First-principles data

Crystal	Symmetry	System	Functional	Result
monoclinic Na₂GeSe₃	P2₁/c, #14	arsenic incorporated on the selenium sublattice (As_Se) (site 2 of 3), 1 in 24	DFT (PBEsol)	net spin moment of the cell 1 μB; largest spin moment on one atom 0.351 μB
CsRb2I3Br6	C2/m	-	DSH	theoretical band gap 3.93 eV